First-principles data

[PBEsol+U, on the structure from r2SCAN+U] monoclinic FeTi6TaO16 in C2/m: electronic dielectric constant = 7.65